Calculated properties

α-cristobalite SiO2(101) with 4.9 single silanols per nm², band of the O-H stretch of weakly hydrogen-bonded OH bonded to Si (the higher in wavenumber of 2 such; 2 modes per cell) at the reacting site before the step O-H* + Hf(MeCp)2Me(OMe) → O-Hf(MeCp)2(OMe)* + CH4, 1.6 nm² cell; rev-vdW-DF2 (remark: such values missed their lab check in r2SCAN+rVV10); intensity-weighted centroid of the harmonic frequencies 3622 cm-1